Formula; Space group; Case; Functional; Remark; Result; experiment
monoclinic TiMoSe₄; #10; -; LDA; doubtful: it includes the strain energy of another functional's geometry; formation energy -0.8 eV/atom; -
orthorhombic Mn₃O₄; #43; -0.8% uniaxial strain along [001]; GGA-PBEsol; -; mean electron effective mass 1.47 m_e; -
AlI3; -; sheet; GGA-PBE; -; lowest optical phonon at the zone centre (negative if imaginary) 46.64 cm⁻¹; -
monoclinic Al₃Ta₃N₈; #6; +1.5% biaxial strain in the (001) plane, other dimensions held; HSE06@PBE; -; calculated band gap 3.3 eV; -
tetragonal ordered Sc₀.₅Ga₀.₅N; #123; +3% biaxial strain in the (001) plane; GGA-PBE; -; "energy relative to the unstrained cell 18.25 meV/atom; mean in-plane stress, positive in tension 8.407 GPa"; -
diamond cubic Si; Fd-3m; -; GFN1-xTB (tight binding); -; "shear modulus (Hill average) 46.84 GPa; Young's modulus (Hill average) 118.5 GPa; elastic constant C11 129.1 GPa; elastic constant C12 61.46 GPa; elastic constant C44 58.24 GPa; Poisson's ratio (Hill average) 0.265"; shear modulus 68.1 GPa (treated as isotropic solid), Young's modulus 165 GPa (single crystal, whisker), C11 166 GPa (single crystal, 300 K), C12 64 GPa (single crystal, 300 K), C44 79.51 GPa (diamond, single crystal), Poisson's ratio 0.28 (cubic)
trigonal Ni₄Ag₅Sn₃; #156; -; SevenNet-0 (machine-learned potential); -; volume 17 Å³/atom; -
InGaAlAs3; P3m1; -; r²SCAN; -; calculated smallest direct gap 0.611 eV; -
monoclinic FePtPdNi; #10; -; LDA; -; "density of states within about 0.2 eV of the Fermi level 1.099 states/eV per atom; mean Fermi velocity 2.941 10⁵ m/s; spin polarisation near the Fermi level -60.50 %; largest spin moment on one atom 2.965 μB"; -
tetragonal InAgTe₂; #113; -; GGA-PBE; -; formation energy -0.1 eV/atom; InAgTe2 (I-42d): formation enthalpy -123 kJ/mol
NbWO4; P-6m2; -; PBE+D3(BJ); -; "lattice constant a 2.891 Å; lattice constant c 9.858 Å; density 7.927 g/cm³; mean distance to the nearest neighbour 2.058 Å; shortest distance from W to its first shell of neighbours 2.062 Å; longest distance from W to its first shell of neighbours 2.062 Å"; -
orthorhombic SrHfMo₂P₆; #28; +1% biaxial strain in the (001) plane; PET-OMAD-S (machine-learned potential); -; volume 17 Å³/atom; -
cubic PdAu₇; #225; -; r²SCAN; -; density of states within about 0.2 eV of the Fermi level 0.272 states/eV per atom; -
SrMg2Co9; P63/mmc; -; GGA-PBE; -; volume 14 Å³/atom; -
tetragonal Ba₂RuNbO₆; #123; -; MACE-MPA-0 (machine-learned potential); -; formation energy -2.5 eV/atom; -
monoclinic GeCO₄; #5; on the lattice of SiCO4; HSE06@PBE; -; calculated smallest direct gap 6.230 eV; -
tetragonal SrSc₂TiO₆; #123; -; HSE; -; calculated band gap 0.9 eV; -
rhombohedral TiV₃O₆; #146; -; GGA-PBEsol; -; net magnetic moment 0.1 μB/atom; -
monoclinic ScAl₃O₆; #8; +0.5% biaxial strain in the (100) plane; CHGNet 0.3.0+D3(BJ) (machine-learned potential); -; volume 10 Å³/atom; -
orthorhombic Ti₃SiO₈; #65; -; HSE; -; calculated band gap 3.1 eV; -
tetragonal La₄CuCrO₈; #123; -; r²SCAN; -; largest spin moment on one atom 3.460 μB; -
rhombohedral PbBi₂S₂Te₂; #166; -; LDA; -; volume 29 Å³/atom; -
trigonal Ga₄N₃Sb; #156; -; r²SCAN; -; "density 5.909 g/cm³; mean distance to the nearest neighbour 2.047 Å; lattice constant a 3.172 Å; lattice constant c 14.27 Å; mean distance from the Sb site to its 4 nearest neighbours 3.056 Å"; -
cubic Mg₄SnSiO₈; #216; -; MACE-MPA-0 (machine-learned potential); -; volume 11 Å³/atom; -